Zn2GaAl2 (I4/mmm)
functional: PET-MAD-S 1.6 (machine-learned potential)
enthalpy of formation: 0.1 eV/atom

BaCa2O3 (Immm)
functional: MS0
enthalpy of formation: -2.9 eV/atom